orthorhombic YLuCo2C2 in #69 was studied in PBEsol, where its E_mix (ref. YCoC and LuCoC, both P42/mmc) equals 4.363 meV/atom, its Hill-averaged Poisson ratio equals 0.312, its aggregate compressional wave velocity V_P equals 5.546 km s⁻¹, its transverse acoustic velocity v_T in polycrystalline form equals 2.898 km s⁻¹ and its Debye temperature Θ_D from the average sound velocity equals 398.9 K.